First-principles data

Task: estimate the HSE06 result for Hf substituting for Sc (site 1 of 2) in YSc4AlN6 (C2/m) (1 in 16).
Answer: computed widest gap in the density of states around EF 1.131 eV and computed highest occupied to lowest unoccupied eigenvalue gap 0.000 eV